IrK4O4 (No. 87) by DFT (LDA) -> largest spin moment on one atom 1.535 μB
Zn2CdF2Br4 (I4/mmm) by DFT (LDA) -> electron effective mass 0.25 m_e
A-lanthanum oxide(0001) surface, slab thickness = 18.1 Å by SevenNet-l3i5 (machine-learned potential) -> surface energy 0.63 J/m2
ZrTiO4 (C2/m), (001) surface, 13.0 Å film by DFT-PBEsol -> mean distance to the nearest neighbour 1.903 Å, distance between the film's outermost nuclei 11.33 Å, shortest distance between two atoms 1.790 Å
TaNb2C3 (P-3m1), V substituting for Nb, 1 in 8 by DFT-PBEsol -> lattice constant a 3.131 Å, lattice constant c 7.657 Å, mean distance from the doped site to its 6 nearest neighbours 2.174 Å, change in volume per atom -1.440 %
Pb2STe (No. 25) by MACE-MPA-0 (machine-learned potential) -> volume 32.6 Å³/atom
ScIn4GaN6 (C2/m), neutral N interstitial, 24-atom cell by DFT-PBEsol -> largest shift of a host atom 0.719 Å
GdRbSe2(11-20) surface (No. 166), slab thickness = 4.2 Å by DFT-PBEsol -> surface energy 0.45 J/m2